First-principles data

Q: What does r2SCAN give for H-terminated diamond(100) contacted by TaMoN?
A: The interface energy is 1.68 J/m².

Task: estimate the r2SCAN result for CuAl on BAs(001).
Answer: interface energy 1.21 J/m²